formula  space group  system  experimental value  functional  remark  magnetic moment [μB/atom]
L12 Ni3Pt  -  -  saturation moment per atom = 0.415 μB (Cu3Au type, 0 K, ordered state)  WC  -  0.58
cubic intermetallic MgScCo4  F-43m  -  -  PBEsol  -  0.74
hexagonal VO2 (vanadium oxide)  P6_3mc  -  -  BEEF-vdW  -  0.33
rhombohedral Na3VH6 (sodium vanadium hydride)  R-3  -  -  HSE06  -  0.20
tetragonal intermetallic Hf2MnFeRu4  I4/mmm  -  -  PBEsol  -  0.89
cubic intermetallic MnAl  Pm-3m  +2% biaxial strain in the (111) plane  -  HSE06  -  1.84
trigonal TiMnTe4 (titanium manganese telluride)  P-3m1  at 1.5 GPa  -  PBEsol+SOC  -  0.46
monoclinic Mn3CrAl2B4 (manganese chromium aluminum boride)  Cm  -  -  PBEsol  -  0.04
tetragonal intermetallic CrFe2Pd2  I4/mmm  at 4.5 GPa  -  PBEsol  doubtful  0.65
Nd2AuZnSi2  P-6m2  -  -  HSE06  -  1.22
cubic intermetallic VPt2Al  Fm-3m  on the lattice of VNi2Al  -  LDA  -  0.00
hexagonal Mn2GaC (manganese gallium carbide)  P6_3/mmc  on the lattice of Mo2GaC  -  r²SCAN  -  1.40
MnCo2Pt  P4/mmm  -  -  r²SCAN  -  2.02
VZr2Se3S3  P1  -  -  BEEF-vdW  -  0.11
trigonal CaCo2O6 (calcium cobalt oxide)  P-31m  +2.25% uniaxial strain along [11-20]  -  TM  -  0.44
monoclinic LiLu2RuO6 (lithium lutetium ruthenium oxide)  P2_1/c  -2.4% uniaxial strain along [010], other dimensions held  -  HISS  -  0.30
rhombohedral NbV2S6 (niobium vanadium sulfide)  R-3  -  -  rVV10+SOC  -  0.19
tetragonal intermetallic Ti3RuCu4  P4/mmm  -  -  PBEsol  -  0.02
orthorhombic intermetallic VAu2  Cmcm  -  -  WC  -  0.00
CdCo3O4  R3m  -  -  HSE06  not the ground state  1.12
tetragonal intermetallic FeCo4Zn3  P4/mmm  -  -  PBEsol  -  0.76
tetragonal intermetallic Ti2Au3Ag  P4mm  on the lattice of Sc2Au3Ag  -  PBEsol  -  0.13
tetragonal intermetallic TaIrCoNi  I-4m2  -  -  HSE06  -  0.50
rhombohedral Mn2NiMoO6 (manganese nickel molybdenum oxide)  R3  -  -  optB88-vdW  doubtful  0.67